Computed values

crystal & space group & method & largest atomic magnetic moment [μB] & J$_{s}$ [T] & energy by which FM order is favored over the best competing order [meV per magnetic atom] \\
\hline
Mn2TcO4 & Imma & r²SCAN+U & 4.15 & 0.97 & -124 \\